Computed values

Crystal & System & Method & Remark & Result \\
\hline
reaction of liquid water with Si(GeH₃)(SiH₃)₂-H (a cluster model of SiGe) that breaks the Si-H bond & 3 further explicit waters, in pure water, associative path & ωB97M-V/SMD//B3LYP-D4 & this method missed its lab check & ΔEel(separated reactants → reactant complex) -22.7 kJ/mol; electronic energy ΔE of transition state 1 (2 hydrogen transfers and Si–O bond formation) referenced to the free reactants 70.3 kJ/mol; ΔE_elec of the intermediate (adduct) vs. separated reactants 68.8 kJ/mol; electronic energy of the second transition state relative to the separated reactants (Si-H breaks and 2 H transfers) 106.5 kJ/mol; electronic energy of the product complex relative to the isolated reactants -40.8 kJ/mol \\
aqueous oxidation of the Si-Si bond of Si(OH)-Si across the dimer of a nine-atom cage cut from Si(100) and capped with H (a cluster model of silicon) by peracetic acid & 3 further explicit waters, etchant at 1 mol/L, multistep oxidation & ωB97M-V/SMD//B3LYP-D4 & this method missed its lab check & ΔEel(separated reactants → reactant complex) -48.5 kJ/mol; TS1 electronic energy relative to infinitely separated reactants (Si-O bond forming, H transferring) 10.4 kJ/mol; ΔE_elec of the intermediate (adduct) vs. separated reactants 4.4 kJ/mol; electronic energy of the second transition state relative to the separated reactants (Si-O forms, Si-Si breaks and O-O breaks) 13.5 kJ/mol; electronic energy of the product complex relative to the isolated reactants -562.1 kJ/mol \\